Calculated properties

adsorbate-free Ir(111) surface, ordered monolayer of the phosphonic acid C12H24F3O3P (R-PO(OH)2 → RPO3H* + ½ H2, R = 12,12,12-trifluorododecyl), coverage 3.93 molecules nm⁻², 1 per surface cell | rev-vdW-DF2 (remark: this kind of calculation missed its lab check; such changes were mostly too negative) | work function change upon coating: -1.09 eV
adsorbate-free Al(111) surface, ordered monolayer of the thiol C12H23F3S (R-SH → RS* + ½ H2, R = 12,12,12-trifluorododecyl), coverage 4.15 molecules nm⁻², 2 per surface cell | optB88-vdW on rev-vdW-DF2 geometries (remark: this kind of calculation missed its lab check; such changes were mostly too negative; noisy by about 0.05 eV; a thicker slab binds a little more weakly) | work function change upon coating: 0.95 eV
clean rutile TiO2 (110) surface, ordered monolayer of the carboxylic acid C12H22O2 (R-COOH → RCOO* + H*, R = undec-10-enyl, H* on a surface anion), coverage 2.61 molecules nm⁻², 1 per surface cell | r2SCAN+rVV10 on rev-vdW-DF2 geometries (remark: this kind of calculation missed its lab check; sensitive to the slab's thickness; such changes were mostly too negative) | work function shift relative to the uncoated surface, from the vacuum potential step in the absence of band bending: -1.45 eV
clean alpha-Al2O3 (1-102), ordered monolayer of the alcohol C4H10O (R-OH → RO* + H*, R = butyl, H* on a surface anion), coverage 4.11 molecules nm⁻², 1 per surface cell | r2SCAN+rVV10 on rev-vdW-DF2 geometries (remark: this kind of calculation missed its lab check; such changes were mostly too negative) | work function shift relative to the uncoated surface, from the vacuum potential step in the absence of band bending: -0.41 eV